HSE06 on r²SCAN geometries predicts that a Ga atom (bonded to 4 O; 3.81 Å from the defect) at an O vacancy (charge +2; the missing O was bonded to 2 In and 1 Ga; nearest metals In at 2.3 Å, In at 2.5 Å, Ga at 3.0 Å, In at 3.2 Å and Ga at 3.4 Å) in amorphous InGaZnO4 (remark: such values missed their lab check; a learned potential made the glass) has a quadrupole coupling C_Q of ⁷¹Ga of -6.9 MHz.
r2SCAN gives a Ga atom (bonded to 4 O; 3.04 Å from the defect) at an O vacancy holding two H (charge +2; as one H on metal and a hydroxyl; the missing O was bonded to 3 Ga; nearest metals Ga at 1.8 Å, Ga at 2.4 Å, Ga at 2.8 Å, Ga at 2.9 Å and Ga at 3.1 Å) in amorphous In-Ga-Zn-O (In:Ga:Zn = 1:4:1) (remark: such values missed their lab check; a learned potential made the glass; the sign means little, as η is near 1) a quadrupole coupling C_Q of ⁷¹Ga of -23.1 MHz and a field-gradient asymmetry η of 0.98.